Simulation summary

Compound	Space group	Method	Highest long-lived on-site d-electron moment in the paramagnetic (PM) phase [μB]	Largest instantaneous d-shell magnetic moment [μB]
Sr₈Ir₄CoPt₃	R3m	PBEsol+DMFT	1.346	1.722
TiIr₃O₈	R3̄	PBEsol+DMFT	0.000	1.152